## H adatom on Rh(211) precovered with 2.8 CH$_{2}$CHCH$_{2}$ per nm², A = 1.07 nm²
rev-vdW-DF2 results
shortest H–Rh bond length between adsorbate and surface: 1.84 Å